Calculated properties

DFT (r2SCAN) predicts that a Zn atom (neighbours O at 1.92, 1.95 and 1.97 Å; H at 1.71 Å; nearest metal In at 2.90 Å; 1.71 Å from the defect) at interstitial H (charge -1; as H on metal; nearest metals Zn at 1.7 Å, In at 1.9 Å, Ga at 2.9 Å, In at 3.1 Å and Ga at 3.5 Å) in amorphous InGaZnO4 (cooled at 270 K/ps) (remark: not checked against measurements; a learned potential made the glass; usually not the lowest form at this charge; includes a lasting rearrangement of the glass; without the cell's charged background, about 0.2 eV higher per unit of positive charge; with the core hole its sign may differ) has an initial-state Zn 1s core-level binding energy shift relative to the Zn average in the defect-free film of 0.01 eV and a Zn 1s binding energy shift in the initial-state approximation, relative to the same atom without the defect of 0.41 eV.